Simulation summary

Q: What does GLLB-SC give for SrMg5S6 (C2/m, #12) (remark: doubtful)?
A: The electron band mass is 0.56 mₑ.

Q: What does optPBE-vdW give for Mg2MnSe3 (Imm2, #44) (remark: not the ground state)?
A: The electron band mass is 1.95 mₑ.

Q: What does rVV10 give for ScSe2 (P-1)?
A: The electron band mass is 0.44 mₑ.

Q: What does WC+SOC give for CsRbAuP (Ama2, #40)?
A: The electron band mass is 0.48 mₑ.

Task: estimate the r2SCAN result for copper zinc germanium sulfide (C2, #5).
Answer: electron band mass 0.18 mₑ

Task: estimate the PBEsol result for Li3WO3F3 (R3, #146) (remark: doubtful).
Answer: electron band mass 5.26 mₑ

Q: What does rVV10 give for a sheet of HfZrTi2S8 (C2/m) (1 layer) (remark: doubtful)?
A: The electron band mass is 0.53 mₑ.

Task: estimate the LDA result for Tl2SnF2Br4 (C2/m, #12).
Answer: electron band mass 0.65 mₑ